Crystal	Symmetry	Functional	Result
Ca4Pt	#64	r²SCAN+rVV10	ΔH_f -0.45 eV atom⁻¹
VIr2Pd	Ama2	r²SCAN	stiffness coefficient c44 163 GPa; stiffness coefficient c55 104 GPa; stiffness coefficient c66 119 GPa